Simulation summary

Task: estimate the r²SCAN result for Fe2NiB [Pnma].
Answer: rigidity modulus 89 GPa and Young's modulus 233 GPa

Q: What does r²SCAN give for the neutral point defect $\mathrm{v_{N}}$ in orthorhombic HfSc$_4$N$_5$ [No. 71] (N-rich limit)?
A: The ΔE$_f$ is 4.41 eV.

Q: What does r²SCAN+U give for KCuF4 [I4/mcm]?
A: The calculated E$_{gap}$ is 2.36 eV.

Task: estimate the r²SCAN+rVV10 result for monoclinic TaSe$_4$ [No. 15].
Answer: net magnetization 0.00 Bohr magnetons per atom

Q: What does r²SCAN+D4 give for trigonal As$_2$Te [No. 164]?
A: The crystal density is 6.12 g/cc, the energy relative to competing phases is 53 meV atom⁻¹ and the Fermi-level density of states is 0.05 per eV per atom.

Task: estimate the r²SCAN result for MgAl2SiN4 [Pmn21].
Answer: K$_0$ 199 GPa

Task: estimate the r²SCAN result for tetragonal Mg$_3$Si$_2$ [No. 127].
Answer: net magnetization 0.00 Bohr magnetons per atom

Task: estimate the r²SCAN result for CsCl-type LaAg [Pm-3m].
Answer: rigidity modulus 18 GPa and Young's modulus 48 GPa

Q: What does r²SCAN give for monoclinic Ru$_3$CoCa$_2$B$_4$ [No. 5]?
A: The crystal density is 5.82 g/cc, the energy relative to competing phases is 21 meV atom⁻¹, the crystal binding energy relative to isolated atoms is 5.64 eV per atom and the Fermi-level density of states is 0.50 per eV per atom.

Q: What does r²SCAN+rVV10 give for trigonal ZrMg$_2$N$_2$ [No. 164]?
A: The interlayer sliding barrier is 6.26 meV/Å² and the sliding energy barrier (higher value if there are two interlayer gaps) is 6.26 meV/Å².

Task: estimate the r²SCAN result for NbMoBe4 [P-3m1].
Answer: mean atomic volume 11.0 Å3/atom

Q: What does r²SCAN, from the Fermi surface give for orthorhombic Zr$_2$LuN$_3$ [No. 71]?
A: The ⟨ω$_p$⟩ is 6.75 eV.

Task: estimate the r²SCAN result for the (001) facet of tetragonal InPd$_5$As [No. 123] (remark: on (001), with the saddle 0.37 eV below the gas).
Answer: r2SCAN activation energy for H$_2$S dissociation from the gas phase 0.00 eV

Q: What does the study of adsorption in HSE06 (starting from r²SCAN's structures) give for the (31$\bar{1}$) facet of monoclinic Mn$_5$O$_8$ [No. 12]?
A: The ΔE$_{ads}$(OH) at the HSE06 level is 1.05 eV.

Q: What does r²SCAN give for the (2-1-12) surface of La6Ir2Pt [P-31m]?
A: The E$_{vac}$ − E$_F$ is 2.81 eV.

Task: estimate the r²SCAN result for the (112) surface of Sr3Pd4P4 [Pmmm].
Answer: adsorption energy E$_{ads}$ of H at the r2SCAN level -0.27 eV, adsorption energy E$_{ads}$ of S at the r2SCAN level -1.253 eV and E$_{ads}$(H) − E$_{ads}$(S) (r2SCAN) 0.98 eV

Task: estimate the HSE result for NaBa7Nb4V4O24 [Cm].
Answer: formation energy -2.92 eV per atom

Task: estimate the r²SCAN+rVV10 result for SbXe8I7F56 [I4].
Answer: crystal density 4.34 g/cc, energy relative to competing phases 15 meV atom⁻¹ and crystal binding energy relative to isolated atoms 2.31 eV per atom

Task: estimate the GGA-PBEsol result for the (11-20) surface of CaAcIn [P63/mmc].
Answer: γ$_{surf}$ 0.82 J m-2

Task: estimate the r²SCAN+rVV10 result for orthorhombic Zn$_3$Y$_2$ [No. 63].
Answer: formation energy -0.40 eV per atom

Q: What does r²SCAN give for PdAl [R-3]?
A: The mean atomic volume is 14.3 Å3/atom.

Q: What does r²SCAN+D4 give for monoclinic ZrSe$_3$ [No. 11]?
A: The formation energy is -1.24 eV per atom.

Q: What does r²SCAN+U give for Ba16MnSc7Mo8O48 [Fm-3m]?
A: The net magnetization is 0.15 Bohr magnetons per atom.

Q: What does r²SCAN give for the (102) surface of ZrCuSn2 [P4/nmm]?
A: The E$_{vac}$ − E$_F$ is 4.51 eV.

Q: What does the study of a defect in DD-RSH-CAM (with r²SCAN's lattice and size correction) give for the point defect $\mathrm{Cl_{i}}$ in orthorhombic SnAl$_4$O$_7$ [No. 31]?
A: The DD-RSH-CAM donor ionization energy is 2.86 eV, the defect acceptor level above the VBM (DD-RSH-CAM) is 3.37 eV and the DD-RSH-CAM depth of the defect's deepest level from the nearer band edge is 2.86 eV.

Task: estimate the r²SCAN result for the (100) facet of D022 TlPd$_3$.
Answer: γ$_{surf}$ 1.28 J m-2

Q: What does r²SCAN give for the neutral point defect $\mathrm{v_{S}}$ in hexagonal NbS [No. 187]?
A: The change in net magnetic moment per vacancy is 0.00 Bohr magnetons.

Task: estimate the r²SCAN result for Zn16AuDy2 [#160].
Answer: rigidity modulus 56 GPa and Young's modulus 141 GPa

Task: estimate the HSE result for tetragonal BeCd$_4$Te$_5$ [No. 82].
Answer: calculated E$_{gap}$ 1.98 eV

Q: What does r²SCAN give for ZrNiIr [P63/mmc]?
A: The crystal density is 12.66 g/cc, the energy relative to competing phases is -10 meV atom⁻¹, the crystal binding energy relative to isolated atoms is 6.51 eV per atom and the Fermi-level density of states is 0.53 per eV per atom.

Task: estimate the r²SCAN+rVV10 result for tetragonal BiIn$_2$Sb [No. 122].
Answer: crystal density 6.42 g/cc, energy relative to competing phases 2 meV atom⁻¹, crystal binding energy relative to isolated atoms 2.78 eV per atom and Fermi-level density of states 0.00 per eV per atom

Task: estimate the DD-r²SCANH with spin-orbit coupling result for Sr3(AsO4)2 [R-3m].
Answer: DD-r²SCANH E$_g$(min. direct) − E$_g$(fundamental) 0.07 eV